K0.5Ag0.5TaO3/Sr0.5Pb0.5SnO3 heterojunction grown on Sr0.5Pb0.5SnO3(001)
functional: a dielectric-dependent hybrid with spin–orbit coupling
valence band discontinuity ΔE_v (positive if higher in the first layer): -0.326 eV
calculated bandgap of the first layer: 3.534 eV
calculated bandgap of the second layer: 3.290 eV

Si/Si0.65625Ge0.34375 heterojunction grown on Si0.75Ge0.25(001)
functional: HSE06 with spin–orbit coupling
conduction band discontinuity ΔE_c (positive if higher in the second layer): 0.271 eV
valence band discontinuity ΔE_v (positive if higher in the first layer): -0.236 eV
calculated bandgap of the first layer: 0.961 eV
calculated bandgap of the second layer: 0.996 eV